Computed values

* monoclinic As1 Pd2 Te1 (P2<sub>1</sub>/c, #14): DFT (r2SCAN) PDOS(E<sub>F</sub>) of palladium 4d orbitals per eV per atom of Pd 0.34, PDOS(E<sub>F</sub>) of arsenic 4s orbitals per eV per atom of As 0.082, PDOS(E<sub>F</sub>) of arsenic 4p orbitals per eV per atom of As 0.50, PDOS(E<sub>F</sub>) of tellurium 5s orbitals per eV per atom of Te 0.031, PDOS(E<sub>F</sub>) of tellurium 5p orbitals per eV per atom of Te 0.52